{"compound": "amorphous SiO2 surface with an OH density of 4.1 nm⁻²", "system": "reaction [C4H9O3P]H* + Ru(EtCp)(dmpd) → [C4H9O3P]Ru(EtCp)* + Hdmpd (Ru(EtCp)(dmpd) = (2,4-dimethylpentadienyl)(ethylcyclopentadienyl)ruthenium) at a full inhibitor layer of butylphosphonic acid (bound by BuPO3H2 + OH* → PC4H10O3* + H2O; 3.4 per nm²), surface cell area 1.45 nm², p = 10 Pa", "method": "transition-state theory on r2SCAN+rVV10", "remark": "not checked against measurements; a higher saddle may lie on the way; an unconfirmed saddle; one patch of a glass that a learned potential made; the slab has a lower form; with estimated vibrations", "log10 of the reactive sticking probability at 250 °C": -13.4}
{"compound": "clean (100)-oriented TiN surface", "system": "reaction [C4H9S]* + Ru(acac)2(CO)2 → [C4H9S]Ru(acac)2(CO)* + CO (Ru(acac)2(CO)2 = bis(acetylacetonato)dicarbonylruthenium) at a full inhibitor layer of butanethiol (bound by BuSH → C4H9S* + ½ H2; 5.6 per nm²), less one molecule per cell,, surface cell area 1.78 nm², p = 10 Pa", "method": "transition-state theory on optB88-vdW//r2SCAN+rVV10", "remark": "not checked against measurements; a higher saddle may lie on the way; a structure isn't fully relaxed; from a constrained structure, not a true saddle; the products lie above the transition state; the reference layer relaxed to a lower form; with estimated vibrations", "log10 of the reactive sticking probability at 250 °C": -33.9}
{"compound": "amino-functionalized HfO2(001) (monoclinic phase, μ-NH2 coverage 3.8/nm², μ-OH coverage 3.8/nm²)", "system": "reaction [C6H6N]* + HfCl4 → Cl* + [C6H6N]HfCl3 at a full inhibitor layer of aniline (bound by aniline + NH2* → C6H6N* + NH3; 3.8 per nm²), surface cell area 1.06 nm², p = 10 Pa", "method": "transition-state theory on rev-vdW-DF2//r2SCAN+rVV10", "remark": "not checked against measurements; no saddle was found; the products lie above the transition state; the slab has a lower form; with estimated vibrations", "log10 of the reactive sticking probability at 250 °C": -8.6}
{"compound": "clean W(110)", "system": "reaction Hf(NMe2)4 → C8H23HfN4* + H* (by C-H scission; Hf(NMe2)4 = tetrakis(dimethylamido)hafnium) at a full inhibitor layer of pentanenitrile (bound by BuCN → C5H8N* + ½ H2; 2.7 per nm²), less one molecule per cell,, surface cell area 1.48 nm², p = 10 Pa", "method": "transition-state theory on optB88-vdW//r2SCAN+rVV10", "remark": "not checked against measurements; an unconfirmed saddle; with estimated vibrations", "log10 of the reactive sticking probability at 250 °C": -4.7}